With DFT-r2SCAN, we obtain for an O atom (bonded to 2 In and 2 Ga; to 2 In and 1 Ga without the defect; 3.41 Å from the defect) at interstitial H (charge -1; as a hydroxyl; nearest metals In at 2.4 Å, In at 2.5 Å, Ga at 2.8 Å, In at 2.9 Å and In at 3.0 Å) in a-In-Ga-O (cation ratio In:Ga = 1:1) (remark: not checked against measurements; a learned potential made the glass; it may ionize in a larger cell; metals trap two of the electrons, and in HSE06 such forms are almost never as stable as charge +1; includes a lasting rearrangement of the glass; without the cell's charged background, about 0.2 eV higher per unit of positive charge; with the core hole its sign may differ) an initial-state O 1s core-level shift (CLS) from the mean O binding energy in the defect-free film of -0.19 eV and an initial-state chemical shift of the O 1s XPS binding energy from the same atom's defect-free value of -0.01 eV.
Calculations on an O atom (of a hydroxyl; neighbours Ga at 2.07 Å (which has 5 O), Zn at 2.15 Å (4 O), In at 2.46 Å (5 O); H at 0.970 Å; 0.97 Å from the defect) at interstitial H (charge -1; as a hydroxyl; nearest metals Ga at 2.4 Å, Zn at 2.6 Å, In at 2.8 Å, Zn at 3.3 Å and Zn at 3.4 Å) in amorphous InGaZnO4 of low density (4.75 g/cm³) with DFT-r2SCAN (remark: not checked against measurements; a learned potential made the glass; metals trap two of the electrons, and in HSE06 such forms are almost never as stable as charge +1; includes a lasting rearrangement of the glass; without the cell's charged background, about 0.2 eV higher per unit of positive charge; with the core hole its sign may differ) yield an initial-state O 1s core-level shift (CLS) from the mean O binding energy in the defect-free film of 0.80 eV and an initial-state chemical shift of the O 1s XPS binding energy from the same atom's defect-free value of 1.46 eV.
With DFT-r2SCAN, we obtain for an O atom (bonded to 1 In, 2 Ga and 1 Zn; 3.00 Å from the defect) at an O vacancy (charge +2; the missing O was bonded to 1 In, 1 Ga and 1 Zn; nearest metals Zn at 2.0 Å, Ga at 2.5 Å, In at 2.5 Å, Zn at 3.2 Å and Ga at 3.6 Å) in amorphous In-Ga-Zn oxide (In:Ga:Zn = 4:2:3) (remark: not checked against measurements; a learned potential made the glass; without the cell's charged background, about 0.2 eV higher per unit of positive charge; with the core hole its sign may differ) an initial-state O 1s core-level shift (CLS) from the mean O binding energy in the defect-free film of 0.58 eV and an initial-state chemical shift of the O 1s XPS binding energy from the same atom's defect-free value of 0.15 eV.
With DFT-r2SCAN, we obtain for an O atom (bonded to 1 In and 3 Zn; 3.68 Å from the defect) at interstitial H (charge -1; as a hydroxyl; nearest metals Zn at 2.0 Å, In at 2.4 Å, In at 2.7 Å, In at 2.7 Å and In at 3.0 Å) in a-In-Zn-O (cation ratio In:Zn = 1:1) (remark: not checked against measurements; a learned potential made the glass; metals trap two of the electrons, and in HSE06 such forms are almost never as stable as charge +1; without the cell's charged background, about 0.2 eV higher per unit of positive charge; with the core hole its sign may differ) an initial-state O 1s core-level shift (CLS) from the mean O binding energy in the defect-free film of 0.22 eV and an initial-state chemical shift of the O 1s XPS binding energy from the same atom's defect-free value of 0.08 eV.
Calculations on an O atom (bonded to 2 In and 2 Zn; 3.69 Å from the defect) at interstitial H (charge -1; as a hydroxyl; nearest metals Zn at 2.6 Å, In at 2.7 Å, In at 2.8 Å, Zn at 2.9 Å and Zn at 2.9 Å) in a-In-Zn-O (cation ratio In:Zn = 1:3) with DFT-r2SCAN (remark: not checked against measurements; a learned potential made the glass; it may ionize in a larger cell; metals trap two of the electrons, and in HSE06 such forms are almost never as stable as charge +1; without the cell's charged background, about 0.2 eV higher per unit of positive charge; with the core hole its sign may differ) yield an initial-state O 1s core-level shift (CLS) from the mean O binding energy in the defect-free film of 0.39 eV and an initial-state chemical shift of the O 1s XPS binding energy from the same atom's defect-free value of 0.00 eV.
Calculations on an O atom (bonded to 2 In and 1 Ga; to 3 In without the defect; 2.83 Å from the defect) at interstitial H (charge -1; as a hydroxyl; nearest metals In at 2.5 Å, In at 2.8 Å, In at 2.8 Å, Ga at 2.8 Å and Zn at 2.9 Å) in a-In–Ga–Zn–O with cation ratio In:Ga:Zn = 10:1:1 with DFT-r2SCAN (remark: not checked against measurements; a learned potential made the glass; it may ionize in a larger cell; metals trap two of the electrons, and in HSE06 such forms are almost never as stable as charge +1; includes a lasting rearrangement of the glass; without the cell's charged background, about 0.2 eV higher per unit of positive charge; with the core hole its sign may differ) yield an initial-state O 1s core-level shift (CLS) from the mean O binding energy in the defect-free film of -0.29 eV and an initial-state chemical shift of the O 1s XPS binding energy from the same atom's defect-free value of 0.28 eV.
With DFT-r2SCAN, we obtain for an O atom (bonded to 4 In; 3.82 Å from the defect) at interstitial H (charge +1; as a hydroxyl; nearest metals In at 2.4 Å, In at 2.5 Å, In at 2.6 Å, Ga at 3.1 Å and In at 3.1 Å) in amorphous In-Ga-Zn oxide (In:Ga:Zn = 3:1:1) (remark: not checked against measurements; a learned potential made the glass; without the cell's charged background, about 0.2 eV higher per unit of positive charge; with the core hole its sign may differ) an initial-state O 1s core-level shift (CLS) from the mean O binding energy in the defect-free film of -0.02 eV and an initial-state chemical shift of the O 1s XPS binding energy from the same atom's defect-free value of 0.20 eV.
With DFT-r2SCAN, we obtain for an O atom (bonded to 1 In, 1 Ga and 1 Zn; 3.36 Å from the defect) at interstitial H (charge -1; as H on metal; nearest metals Zn at 1.8 Å, In at 1.8 Å, Ga at 2.6 Å, Zn at 2.9 Å and Zn at 3.0 Å) in a-In–Ga–Zn–O with cation ratio In:Ga:Zn = 1:3:2 (remark: not checked against measurements; a learned potential made the glass; usually not the lowest form at this charge; without the cell's charged background, about 0.2 eV higher per unit of positive charge; with the core hole its sign may differ) an initial-state O 1s core-level shift (CLS) from the mean O binding energy in the defect-free film of -0.14 eV and an initial-state chemical shift of the O 1s XPS binding energy from the same atom's defect-free value of -0.05 eV.